DFT results

PtNiF6 (space group R-3), couplings: orders, transition: Curie, tesla: 5 by UppASD on a fit to orders in r²SCAN+U => maximum magnetic entropy change for a field change of 5 T 12.7 J/(kg K), peak isothermal entropy change per unit volume in a 5 T field 81.1 mJ/(cm³ K)